[r²SCAN] Pt2VMg (space group P4/mmm): mean Bader charge (Mg) = 1.60 e, mean Bader charge (V) = 1.23 e, mean Bader charge (Pt) = -1.41 e
[r²SCAN] Hf2As (space group Pnnm): mean Bader charge (Hf) = 0.91 e, mean Bader charge (As) = -1.83 e